monoclinic Y$_4$AsP$_2$S [P2/m] was studied in r2SCAN, where its ω$_p$ equals 4.0 eV, its rms Fermi velocity equals 0.82 ×10⁶ m/s, its logarithmic average phonon frequency ω$_{log}$ equals 22 meV, its Allen–Dynes root-mean-square phonon frequency ω$_2$ equals 26 meV, its λ⟨ω²⟩ equals 120 meV² and its phonon energy ħω where cumulative λ(ω) reaches λ/2 equals 23 meV.
Within r2SCAN, tetragonal Ta$_4$N$_5$ [I4/m] is found to have an ω$_p$ of 5.3 eV, an rms Fermi velocity of 0.87 ×10⁶ m/s, a N(E$_F$) for both spins of 0.16 per eV per atom, a λ of 1.47, a λ$_{tr}$ of 2.37 and a median phonon energy weighted by α_tr²F(ω)/ω of 8.3 meV.
Within PBEsol with spin–orbit coupling, tetragonal HfVSi [P4/nmm] is found to have an ω$_p$ of 3.6 eV, an rms Fermi velocity of 0.43 ×10⁶ m/s, a N(E$_F$) for both spins of 0.42 per eV per atom, a λ of 0.22, a λ$_{tr}$ of 0.22 and a median phonon energy weighted by α_tr²F(ω)/ω of 28 meV.
Within PBEsol with spin–orbit coupling, hexagonal Sc$_3$Ir$_2$PdSn$_3$ [P-62m] is found to have a Drude plasma frequency in the a direction of 1.2 eV and an ω$_p$ (E ∥ c) of 3.3 eV.
YPtAs [P63/mmc] was studied in PBEsol with spin–orbit coupling, where its Drude plasma frequency in the a direction equals 2.4 eV and its ω$_p$ (E ∥ c) equals 3.9 eV.
Within r2SCAN, orthorhombic NiCu$_3$ [Pmmm] is found to have a Drude plasma frequency in the a direction of 6.1 eV, a b-axis plasma energy of 6.2 eV and an ω$_p$ (E ∥ c) of 5.9 eV.
hexagonal Ni$_2$ZrSb [P6$_3$/mmc] was studied in r2SCAN, where its ω$_p$ equals 3.2 eV, its rms Fermi velocity equals 0.28 ×10⁶ m/s, its N(E$_F$) for both spins equals 0.77 per eV per atom, its λ equals 0.52, its λ$_{tr}$ equals 0.57 and its median phonon energy weighted by α_tr²F(ω)/ω equals 15 meV.
TbAgSn [P63mc] was studied in r2SCAN, where its ω$_p$ equals 1.9 eV, its rms Fermi velocity equals 0.51 ×10⁶ m/s, its N(E$_F$) for both spins equals 0.12 per eV per atom, its λ equals 0.08, its λ$_{tr}$ equals 0.10 and its median phonon energy weighted by α_tr²F(ω)/ω equals 11 meV.
SrAg5 [P6/mmm] was studied in r2SCAN, where its Drude plasma frequency in the a direction equals 5.5 eV and its ω$_p$ (E ∥ c) equals 8.2 eV.
HfRh4Zn2Al [P4/mmm] was studied in r2SCAN, where its ω$_p$ equals 4.0 eV, its rms Fermi velocity equals 0.61 ×10⁶ m/s, its N(E$_F$) for both spins equals 0.23 per eV per atom, its λ equals 0.11, its λ$_{tr}$ equals 0.12 and its median phonon energy weighted by α_tr²F(ω)/ω equals 18 meV.
tetragonal SrPd$_2$SnSi [P4/nmm] was studied in r2SCAN, where its ω$_p$ equals 4.8 eV, its rms Fermi velocity equals 0.63 ×10⁶ m/s, its logarithmic average phonon frequency ω$_{log}$ equals 9.0 meV, its Allen–Dynes root-mean-square phonon frequency ω$_2$ equals 14 meV, its λ⟨ω²⟩ equals 130 meV² and its phonon energy ħω where cumulative λ(ω) reaches λ/2 equals 8.4 meV.
Within r2SCAN, orthorhombic LuAlSi [Cmcm] is found to have an ω$_p$ of 4.5 eV, an rms Fermi velocity of 0.74 ×10⁶ m/s, a logarithmic average phonon frequency ω$_{log}$ of 21 meV, an Allen–Dynes root-mean-square phonon frequency ω$_2$ of 27 meV, a λ⟨ω²⟩ of 200 meV² and a phonon energy ħω where cumulative λ(ω) reaches λ/2 of 26 meV.